Calculated properties

At the r2SCAN meta-GGA level, oxygen vacancy in TiN(111)/a-HfO2/TiN(111) stack with oxygen content raised by 5.2 atoms per nm² (1.6 Å from the electrode's outer plane at interface 2, at a site bonded to 3 Hf + 3 Ti, 8.6×10¹³ per cm²) (remark: one site in one model; the oxide holds a little charge at the Fermi level; only its sign was checked against measurements) shows an electron Schottky barrier shift (positive if the effective work function rises) of -0.17 eV.
At the HSE06 hybrid DFT level, interstitial O atom in a TaN(001)/amorphous HfO2/TaN(001) structure with 4.8 O/nm² added (3.2 Å inside the electrode from interface 1, 8.0×10¹³ per cm²) (remark: one site in one model; includes a wider rearrangement of the stack; only its sign was checked against measurements) shows an electron Schottky barrier shift (positive if the effective work function rises) of 0.03 eV.